DFT results

zinc-blende SiGe(110) surface (space group F4̄3m), H-terminated 15.9 Å slab by r²SCAN => film thickness t between the outermost non-hydrogen atom centers 13.65 Å, shortest distance between non-H atoms 2.383 Å